Simulation summary

| Crystal | Space group | System | Method | Largest displacement magnitude among host-lattice atoms [angstrom] |
|---|---|---|---|---|
| post-perovskite CaIrO₃ | - | neutral B interstitial defect, periodic cell with 30 atoms | GGA-PBEsol | 0.378 |
| GeN₈Si₃Sn₂ | No. 6 | neutral N-site vacancy (site 7 of 8), periodic cell with 28 atoms | GGA-PBE | 0.822 |
| Be₅Sc | No. 191 | neutral N interstitial defect, periodic cell with 36 atoms | r²SCAN | 0.187 |
| rutile O₂Ru | - | neutral O self-interstitial, periodic cell with 24 atoms | GGA-PBEsol | 0.677 |